TiN(100) in which 8.4 N per nm² have been replaced by O, from an initially bare slab, recoil ejection of TiO from the surface, TiO with its bridging ligands kicked collectively along the outward normal, 2 Ti–N + 2 Ti–O + 4 O–Ti bonds to the surface, Ti depth 0.36 Å below the top atom, cell area 0.71 nm², 0 K; DFT-r2SCAN; mean titanium-nitrogen bond length to the surface before the kick: 2.01 Å; mean titanium-oxygen bond length to the surface before the kick: 2.18 Å; mean oxygen-titanium bond length to the surface before the kick: 2.15 Å; Ti-O bond length within the group before the kick: 2.12 Å; Q_Bader(group) before recoil: 0.21 e; QTAIM charge of the kicked Ti atom prior to the kick: 1.64 e